First-principles data

With HSEsol, we obtain for neutral F_i in SrRuIrO6 (P312) (simulation box of 27 atoms) (remark: doubtful) a calculated widest gap near the Fermi level of 0.736 eV, a calculated gap between filled and empty levels of 0.000 eV, a net spin moment of the cell of 4 μB and a largest spin moment on one atom of 1.854 μB.